Computed values

Compound	Space group	Method	Remark	CBM effective mass [m_e]
Li3PTe4	Pmn21, no. 31	SOGGA	doubtful	0.63